DFT results

compound  symmetry  functional  result
C<sub>3</sub>H<sub>6</sub>O<sub>2</sub>  No. 14  r²SCAN+rVV10  average Bader volume of C 7.7 Å³; average Bader volume of H 5.5 Å³; average Bader volume of O 17.0 Å³
Co3RhAs4  Pm  r²SCAN  average Bader volume of Co 10.7 Å³; average Bader volume of Rh 15.1 Å³; average Bader volume of As 16.0 Å³
Co2IrGa  F-43m  r²SCAN  average Bader volume of Co 10.6 Å³; average Bader volume of Ir 18.5 Å³; average Bader volume of Ga 10.5 Å³
RhPdGe<sub>2</sub>  No. 31  r²SCAN  average Bader volume of Rh 16.9 Å³; average Bader volume of Pd 16.6 Å³; average Bader volume of Ge 14.4 Å³
C18H30F2O2P2  P-1  r²SCAN+rVV10  average Bader volume of C 9.3 Å³; average Bader volume of H 6.4 Å³; average Bader volume of P 15.7 Å³; average Bader volume of O 16.7 Å³; average Bader volume of F 14.5 Å³
CaY  No. 156  r²SCAN  average Bader volume of Ca 29.7 Å³; average Bader volume of Y 45.8 Å³
RaNi<sub>3</sub>V<sub>2</sub>O<sub>8</sub>(OH)<sub>2</sub>  No. 166  r²SCAN+U  average Bader volume of Ra 28.6 Å³; average Bader volume of Ni 8.5 Å³; average Bader volume of V 7.5 Å³; average Bader volume of O 13.9 Å³; average Bader volume of H 1.6 Å³
RaNi<sub>2</sub>S<sub>4</sub>  No. 11  r²SCAN  average Bader volume of Ra 29.3 Å³; average Bader volume of Ni 13.8 Å³; average Bader volume of S 22.7 Å³
Sr<sub>2</sub>Ag<sub>4</sub>Ga<sub>3</sub>Sn  No. 115  r²SCAN  average Bader volume of Sr 19.9 Å³; average Bader volume of Ag 24.4 Å³; average Bader volume of Ga 20.9 Å³; average Bader volume of Sn 26.8 Å³
YSc<sub>4</sub>As<sub>5</sub>  No. 71  r²SCAN  average Bader volume of Y 14.8 Å³; average Bader volume of Sc 11.3 Å³; average Bader volume of As 30.8 Å³
Pd<sub>3</sub>AgTe  No. 11  r²SCAN  average Bader volume of Pd 16.5 Å³; average Bader volume of Ag 16.3 Å³; average Bader volume of Te 19.9 Å³
KNiUS4  P21/m  r²SCAN  average Bader volume of K 21.1 Å³; average Bader volume of Ni 11.9 Å³; average Bader volume of U 18.6 Å³; average Bader volume of S 27.1 Å³
Li<sub>3</sub>Cu<sub>3</sub>Ta<sub>2</sub>S<sub>8</sub>  No. 23  r²SCAN  average Bader volume of Li 3.9 Å³; average Bader volume of Cu 14.0 Å³; average Bader volume of Ta 14.3 Å³; average Bader volume of S 33.7 Å³
lithium calcium borate (LiCaBO<sub>3</sub>)  No. 61  r²SCAN  average Bader volume of Li 3.0 Å³; average Bader volume of Ca 11.6 Å³; average Bader volume of B 1.6 Å³; average Bader volume of O 15.2 Å³
La<sub>2</sub>YGa<sub>2</sub>  No. 12  r²SCAN  average Bader volume of La 28.2 Å³; average Bader volume of Y 20.0 Å³; average Bader volume of Ga 33.2 Å³
ordered Mg<sub>0.75</sub>Cd<sub>0.25</sub>Cl<sub>2</sub>  No. 166  r²SCAN+rVV10  average Bader volume of Mg 5.5 Å³; average Bader volume of Cd 15.4 Å³; average Bader volume of Cl 30.1 Å³